When IrY$_{6}$Te$_{5}$ (C2/m, no. 12) is calculated with r²SCAN+rVV10, the elastic stiffness constant C$_{11}$ is 97.0 GPa, the elastic stiffness constant C$_{12}$ is 29.7 GPa, the elastic stiffness constant C$_{13}$ is 38.0 GPa, the elastic stiffness constant C$_{22}$ is 97.2 GPa, the elastic stiffness constant C$_{23}$ is 36.2 GPa and the elastic stiffness constant C$_{33}$ is 90.9 GPa.